First-principles data

## o-HfO2 (space group #29), Mn_Hf center, optimal growth conditions for doping, Mn at -2.88 eV and Hf at -8.03 eV on a chemical-potential scale where the pure elements are 0
r2SCAN with HSE06 band edges results
remark: a lower state may be missing; not checked against measurements
formation energy in the +3 charge state with the Fermi level at the valence band maximum: 0.72 eV

## electron-attachment-induced fragmentation of vapor-phase CHFClBr into CFClBr⁻ and neutral H
PBE0-D3(BJ)//ωB97X-D3(BJ) results
remark: not checked against measurements
0 K thermochemical threshold energy: 1.91 eV

## V_O-2H complex in a-InGaO with In:Ga = 2:1, averaged across sites
DD-PBE0 results
remark: a learned potential made the glass; not checked against measurements; only 4 of 8 sites gave a value
reaction energy per H for filling the vacancy from H2 gas (negative = favorable), charge state 0 when empty and 0 when filled, Fermi level at the CBM: 0.13 eV
reaction energy per H for filling the vacancy from H2 gas (negative = favorable), charge state +2 when empty and 0 when filled, Fermi level at the CBM: 0.21 eV

## 3C-SiC (F-43m) with Ge on 6.25% of the C sites (3.0×10²¹ cm⁻³), periodic array of neutral dopants, at the undoped r2SCAN lattice, no spin-orbit coupling
LAK on r2SCAN geometries results
remark: not checked against measurements
calculated bandgap of the undoped material: 2.134 eV
calculated minimum filled-to-empty band gap E_gap of the doped material across the Brillouin-zone sampling points: 0.902 eV